Calculated properties

We ran r2SCAN+D3(BJ) on SnS2 (tin disulfide) in R-3m, no. 166 (2 GPa) and found that its lattice constant a is 3.633 Å, its lattice constant c is 51.25 Å, its density is 4.665 g/cm³, its mean distance to the nearest neighbour is 2.556 Å, its shortest distance from S to its first shell of neighbours is 2.556 Å and its longest distance from S to its first shell of neighbours is 2.557 Å. In the lab, SnS2 (18R, R-3m) at ambient pressure shows a = 3.647, c = 53.118 Å. In the lab, SnS2 (P-3m1) at ambient pressure shows a density of 4.3 g/cm³. We ran PBEsol on Fr2LiNaTe2 in P-4m2, no. 115 and found that its static dielectric constant is 10.1.